An indium substitutional on boron (In_B) (site 1 of 3) in B3Al4NAs6 (Cm, no. 8) (sublattice concentration 1/9) was studied in DFT-PBEsol, where its lattice constant a equals 6.323 Å, its lattice constant b equals 3.650 Å, its lattice constant c equals 21.50 Å, its mean distance from the doped site to its 4 nearest neighbours equals 2.579 Å and its change in volume per atom equals 3.569 %.

A zinc substitutional on indium (Zn_In) in ordered In0.2Ga0.2Al0.6N (R3m, no. 160) (sublattice concentration 1/4) was studied in DFT-PBE, where its lattice constant a equals 3.192 Å, its lattice constant c equals 39.70 Å, its mean distance from the doped site to its 4 nearest neighbours equals 2.018 Å and its change in volume per atom equals -1.693 %.

Within DFT-PBE, a gallium substitutional on silicon (Ga_Si) in VSiC2 (P3m1, no. 156) (sublattice concentration 1/9) is found to have a lattice constant a of 3.148 Å, a lattice constant c of 5.245 Å and a change in volume per atom of 1.077 %.

ordered Ta0.5Nb0.5Ru3 (P4/mmm, no. 123) was studied in DFT-PBEsol, where its lattice constant a equals 3.859 Å and its lattice constant c equals 7.678 Å.

Within PBE+D3(BJ), an antimony substitutional on selenium (Sb_Se) in ordered GaTe0.25Se0.25S0.5 (P3m1, no. 156) (sublattice concentration 1/4) is found to have a lattice constant a of 3.785 Å, a lattice constant c of 15.78 Å, a mean distance from the doped site to its 3 nearest neighbours of 2.609 Å and a change in volume per atom of 0.075 %.

NbFeP (F-43m) was studied in DFT (r2SCAN), where its lattice constant a equals 5.527 Å.

Within DFT-PBEsol, a slab cut parallel to the (010) plane of NaO2 (film thickness ~8 Å) is found to have a lattice constant a of 2.906 Å, a lattice constant b of 4.579 Å, a mean distance to the nearest neighbour of 1.658 Å and a height between the outermost atoms of 6.577 Å.

Within DFT (r2SCAN), substitutional gallium (Ga_Si) (site 2 of 4) in Si (C2/m, no. 12) (with 12.5% gallium) is found to have a lattice constant a of 14.23 Å, a lattice constant b of 3.721 Å, a lattice constant c of 6.498 Å, a mean distance from the doped site to its 4 nearest neighbours of 2.498 Å and a change in volume per atom of 2.135 %.

A zinc substitutional on silicon (Zn_Si) in CoSi2 (I4/mmm, no. 139) (1-in-16 doping, with +1% equibiaxial strain parallel to (001)) was studied in DFT-PBEsol, where its lattice constant a equals 3.804 Å, its lattice constant c equals 5.272 Å, its mean distance from the doped site to its 4 nearest neighbours equals 2.381 Å and its change in volume per atom equals 0.646 %.

Within DFT-PBE, a slab cut parallel to the (010) plane of PbGeO4 (approximately 10 Å in thickness, {110}-oriented with respect to the parent tetragonal axes) is found to have a lattice constant a of 3.172 Å, a lattice constant b of 6.703 Å, a mean distance to the nearest neighbour of 1.982 Å and a height between the outermost atoms of 9.292 Å.

A zinc substitutional on silicon (Zn_Si) (10-fold site) in NiCoSi4 (R-3m, no. 166) (sublattice concentration 1/16) was studied in DFT (r2SCAN), where its lattice constant a equals 3.783 Å, its lattice constant c equals 18.55 Å, its mean distance from the doped site to its 10 nearest neighbours equals 2.545 Å and its change in volume per atom equals 1.049 %.

FeCo3 (Pm-3m, no. 221) was studied in DFT-PBEsol, where its lattice constant a equals 3.492 Å, its density equals 9.070 g/cm³, its mean distance to the nearest neighbour equals 2.469 Å and its shortest distance between two atoms equals 2.469 Å.

A tantalum substitutional on zirconium (Ta_Zr) (site 1 of 2) in a sheet of ordered ZrNCl0.5Br0.5 (sublattice concentration 1/8) was studied in DFT-PBE, where its lattice constant a equals 3.643 Å, its height between the outermost atoms equals 6.378 Å, its mean distance from the doped site to its 4 nearest neighbours equals 2.028 Å and its change in area per atom equals -0.229 %.

Within r²SCAN+D3(BJ), PtPBr (P3m1, no. 156) is found to have a lattice constant a of 3.490 Å and a lattice constant c of 6.206 Å.

Within DFT-PBEsol, GaBSb2 (P3m1) is found to have a lattice constant a of 3.962 Å, a lattice constant c of 6.701 Å, a density of 5.906 g/cm³, a mean distance to the nearest neighbour of 2.374 Å and a shortest distance between two atoms of 2.282 Å.

Zr2N2O (Pnma, no. 62) was studied in DFT-PBEsol, where its lattice constant a equals 8.473 Å, its lattice constant b equals 3.108 Å, its lattice constant c equals 8.405 Å, its density equals 6.795 g/cm³, its mean distance to the nearest neighbour equals 2.211 Å and its shortest distance between two atoms equals 2.168 Å.